Simulation summary

reaction Ru(CO)4* → Ru(CO)3* + CO* on Ru/Si-terminated CsCl-type RuSi(110) precovered with 6.2 CH3 per nm², A = 0.97 nm²; rev-vdW-DF2 (remark: this method missed its lab check on clean surfaces' barriers; the surface itself rearranges; the layer rearranges into a higher form than its reference, and a lower one may exist; no saddle, as the path falls straight to the products; the top lies below the separated reactants or products); energy of the proposed path's top relative to the gas-phase reactant: -2.58 eV
amorphous SnO2, one H2 molecule, at one cell's bottleneck, in a ring of 4 Sn and 4 O atoms, centred 1.63 Å from the nearest atom of the undisturbed glass, closest contact H to O 1.95 Å, at the transition state; r2SCAN+rVV10 (remark: a learned potential made the glass; for the intact gas, which may also react with the glass; a lower path may be missing); Bader charge of the molecule: -0.01 e; bond length in the molecule: 0.743 Å; largest displacement of an atom of the glass: 0.92 Å; strain energy of the glass: 1.03 eV
wurtzite AlN [P63mc], Sc on Al's site next to Zr on Al's site, charge 0, spin 1/2, about C1 symmetry, nucleus: Sc with 4 N at 2.05 to 2.10 Å, part of the defect, 3.02 Å from the atom with the most spin; r2SCAN on HSE06 geometries (remark: transition-metal guests' couplings missed their lab check; the orbital term is left out, and may be large); isotropic ⁴⁵Sc hyperfine coupling a: 37.7 MHz; axial ⁴⁵Sc hyperfine coupling b (A∥ = a + 2b): 29.5 MHz
Hf2Si2O5N2 in the amorphous state, reaction Si-O + NH3 → Si-NH2 + H-O of one molecule with one Si-O bond, at one 1.61 Å bond picked for a low product, with the attacked Si bonded to 3 O and 1 N, and the leaving O to 1 Si and 1 Hf at an angle of 97° to the bond; PBE0-D3(BJ) on r2SCAN+rVV10 geometries (remark: the same calculation in r2SCAN+rVV10 missed its lab check on reaction energies; a learned potential made the glass; other bonds change too; the search is unsure in glasses with a metal); reaction energy (from the free gas and the empty glass, negative if favourable): -0.27 eV
clean silicon (001) surface with a 2×1 reconstruction, reaction Bi (second layer) + Si (top layer) → Bi (top layer) + Si (second layer) (direct exchange between the top two layers; the two bonded atoms swap places directly, with no adatom or vacancy to help), surface supercell of 2.36 nm²; HSE06-D3(BJ)//r2SCAN+rVV10 (remark: not checked against measurements; its electronic state is in doubt); activation barrier (from an intermediate): 0.84 eV; reverse barrier (largest rise from a minimum to a saddle): 2.11 eV
a-GaZnO (Ga:Zn = 1:2), O atom (bonded to 2 Ga and 2 Zn at 1.87 to 2.13 Å), pristine, quenched model 4; LAK on r2SCAN geometries (remark: such values missed their lab check; a learned potential made the glass); quadrupole coupling C_Q of ¹⁷O: -1.40 MHz
corundum (Al2O3), vanadium replacing aluminum, charge +1, spin 1/2, about C1 symmetry, nucleus: Al with 6 O at 1.84 to 1.98 Å, 3.55 Å from the atom with the most spin; HSE06 (remark: the isotropic part lacks core polarization); isotropic ²⁷Al hyperfine coupling a: 7.53 MHz; axial ²⁷Al hyperfine coupling b (A∥ = a + 2b): 1.04 MHz
SiH2Cl adsorbed on Si-terminated Mo3Si(110) precovered with 3.7 N(CH3)2 per nm², 1.35 nm² cell; rev-vdW-DF2 (remark: the layer rearranges into a higher form than its reference, and a lower one may exist; the search may have missed a lower arrangement of the layer); net Bader charge on the adsorbate: -0.47 e; work function change on adsorption: 0.63 eV; highest harmonic wavenumber of the adsorbate: 2028 cm-1
Al substituting for In near the a-HfO2/a-In3GaZn2O8 interface, 0.6 Å into the amorphous In3GaZn2O8 from interface 2, at a site bonded to 6 O, Fermi level at the VBM of amorphous In3GaZn2O8, against fcc Al and tetragonal In; HISS (remark: one site in one model; a hybrid's energy for a metal is a doubtful reference; not checked against measurements); formation energy (charge 0): -3.38 eV
a-InZnO (In:Zn = 1:2), O atom (bonded to 4 Zn; 3.76 Å from the defect) at an O vacancy holding two H (charge +2; as one H on metal and a hydroxyl; the missing O was bonded to 1 In and 3 Zn; nearest metals Zn at 1.7 Å, In at 1.9 Å, Zn at 2.2 Å, Zn at 2.7 Å and In at 3.3 Å); HSE06 on r2SCAN geometries (remark: such values missed their lab check; a learned potential made the glass); quadrupole coupling C_Q of ¹⁷O: 2.00 MHz
polar orthorhombic HfO2 [Pca2_1], Si_{Hf}-V_{O} complex, charge +1, at a 4-fold site of O, C1 symmetry, atom: the defect's Si, with 6 O as neighbours; r2SCAN; single-atom (Einstein) wavenumber (stiffest axis, with all other atoms held): 516 cm-1; single-atom (Einstein) wavenumber (middle axis, with all other atoms held): 445 cm-1; single-atom (Einstein) wavenumber (softest axis, with all other atoms held): 404 cm-1
Ni(Me-amd)2 adsorbed on Al/Ni-terminated NiAl(110) precovered with 5.5 C2H5 per nm², 1.64 nm² cell, Me-amd: N,N'-dimethylacetamidinate; optB88-vdW//rev-vdW-DF2 (remark: the same calculation in rev-vdW-DF2 missed its lab check on clean surfaces; the layer rearranges into a lower form than its reference); adsorption energy (negative if bound): -1.10 eV
gaseous Fe(CO)4(N2), name: tetracarbonyl(dinitrogen)iron; B2GP-PLYP-D3(BJ)//ωB97X-D3(BJ) (remark: not checked against measurements; the double hybrid and the other functionals disagree; spin-contaminated); vertical electron affinity: -2.02 eV; adiabatic electron affinity (the anion is in loosely held pieces): 0.22 eV
pristine (111) facet of Al, ordered monolayer of the alkyne C20H38 (R-C≡CH → RCC* + ½ H2, R = octadecyl), packing density 4.15 molecules/nm², 2 per supercell; rev-vdW-DF2 (remark: not checked against measurements); work function of the uncoated surface: 4.25 eV
CHCHCH* → C2H2* + CH* on Rh(100); rev-vdW-DF2 (remark: this method missed its lab check); activation barrier from the adsorbed reactant: 0.88 eV
a-InZnO (In:Zn = 1:1), O atom (bonded to 4 In; 3.13 Å from the defect) at an O vacancy with one H 2.2 Å away (charge -1; as H on metal; the missing O was bonded to 2 In and 1 Zn; the metals nearest to the vacant site are Zn at 1.7 Å, In at 1.7 Å, In at 1.9 Å, Zn at 3.1 Å and Zn at 3.5 Å); r2SCAN (remark: such values missed their lab check; a learned potential made the glass; it may ionize in a larger cell; metals trap two of the electrons, and in HSE06 such forms are almost never as stable as charge +1); quadrupole coupling C_Q of ¹⁷O: -0.66 MHz; field-gradient asymmetry η: 0.52
zircon (ZrSiO4), Co_{i}; HSE06 (remark: a lower state may be missing; a charge may not be stable; the carriers may be the host's own; this method missed its lab check); lowest stable charge: -3 e
pristine Mo(110) slab, band of the antisymmetric C-H stretch of CH3 bonded to Al and Mo (one mode per cell) at the reacting site after the step AlMe3 → AlMe2* + Me*, simulation cell of 1.1 nm²; rev-vdW-DF2 (remark: the product may have lower forms); mean length of the stretching bonds: 1.104 Å
N substituting for O near the interface of Al2O3 on Al0.25Ga0.75N(0001), Ga-face (0001) Al0.25Ga0.75N/amorphous Al2O3 interface 1, 1.0 Å on the a-Al2O3 side, bonded to 2 Al + 1 Ga; HSE06 (remark: one site in one model; not converged with the cell's size; this method missed its lab check); effective correlation energy U (charge 0): 1.52 eV
single Mo atom inserted into an amorphous SiN:H network with 20 at.% H, +1 charge state, Fermi level at the middle of the gap, averaged over supercells using the most stable site in each; DD-PBE0 on r2SCAN geometries (remark: not checked against measurements; the glass is a bond-switching model); solution energy (against a free Mo atom): -2.92 eV
antipolar Pbca-HfO2 with 9.38% of the host cations replaced by yttrium and 9.38% by phosphorus, fully relaxed, single Hf26Y3P3O64 SQS; r2SCAN+rVV10; mean Bader charge of Y: 2.27 e; mean Bader charge of Hf: 2.72 e; mean Bader charge of P: 3.86 e; mean Bader charge of O: -1.39 e
hydroxylated anatase TiO2(001), with 4.7 terminal OH per nm², Cl atom (bonded to Hf, and to Ti of the surface; one of 3 alike) of intact adsorbed HfCl4, coverage 0.78 per nm²; HSE06 ΔSCF on r2SCAN+rVV10 geometries (remark: its lab check passed, but had no case like this; the real surface's full reconstruction is left out); core-level Cl 2p3/2 binding energy (from the vacuum level of the adsorbate-free surface, calibrated to one measured line): 204.34 eV
gas-phase dissociative ionization e⁻ + CoCp(CO)(NMe3) → CoCp(NMe3) + CO⁺ + 2 e⁻; ωB97M-V//ωB97X-D3(BJ) (remark: not checked against measurements; the double hybrid and the other functionals disagree; a ground state's spin is unsure); thermochemical threshold energy at 0 K: 15.25 eV
a-GaZnO (Ga:Zn = 1:1), O atom (bonded to 2 Ga and 2 Zn; 2.88 Å from the defect) at an O vacancy (charge 0; the missing O was bonded to 2 Ga and 1 Zn; nearest metals Ga at 1.5 Å, Ga at 1.7 Å, Zn at 2.5 Å, Ga at 3.5 Å and Ga at 3.8 Å); r2SCAN (remark: such values missed their lab check; a learned potential made the glass); quadrupole coupling C_Q of ¹⁷O: 2.60 MHz; field-gradient asymmetry η: 0.49